Within HSE06, Li3Ba3Sm2ScO9 (Pnma) (remark: 4f levels left out) is found to have a calculated VBM–CBM gap of 4.25 eV.